First-principles data

With DFT-HSE06, we obtain for interstitial hydrogen near the interface of an Al2O3 layer on As-terminated GaAs(001) (2.4 Å into the GaAs from interface 2, the lower As-terminated (001) face of GaAs against Al2O3, bonded to 1 As at charge +1, bonded to 1 Ga at charge -1) (remark: one site in one model; a metastable level; its depth differs with its charge; this method missed its lab check; includes rebonding) an optical (vertical) defect level for charge 0 → -1, referenced to the valence band edge of GaAs of 1.35 eV, an ionic relaxation energy in charge state -1 after a vertical transition from charge state 0 of 1.32 eV and a mass-weighted structural difference between the equilibrium geometries in charge states 0 and -1 of 8.6 amu^½ Å.
With DFT-HSE06, we obtain for V_As near the interface of coherently strained In0.5Ga0.5P on GaAs(001) (7.7 Å from interface 1 on the GaAs side, site with 4 Ga neighbors) (remark: one site in one model; a metastable level; the defect moves or rebonds away from this site; not converged with the cell's size; this method missed its lab check; includes rebonding) an optical (vertical) defect level for charge -1 → -2, referenced to the valence band edge of GaAs of 1.62 eV, an ionic relaxation energy in charge state -2 after a vertical transition from charge state -1 of 0.44 eV, an optical (vertical) defect level for charge -2 → -1, referenced to the valence band edge of GaAs of 0.39 eV, an ionic relaxation energy in charge state -1 after a vertical transition from charge state -2 of 0.79 eV and a mass-weighted structural difference between the equilibrium geometries in charge states -1 and -2 of 19.1 amu^½ Å.